{"formula": "Ca4Al2Si2O11", "sg": "C2", "xc": "DFT-r2SCAN", "remark": "signs depend on the cell's orientation", "r63 Pockels coefficient [pm/V]": 0.09, "r41 Pockels coefficient [pm/V]": 0.04}
{"formula": "Sr₆TaO₈", "sg": "Fm3̄m, #225", "case": "temp. 300 K", "xc": "DFT-r2SCAN", "50% quantile of the κL-weighted phonon frequency distribution for a 100 nm grain size [cm⁻¹]": 70, "90% quantile of the κL-weighted phonon frequency distribution for a 100 nm grain size [cm⁻¹]": 313}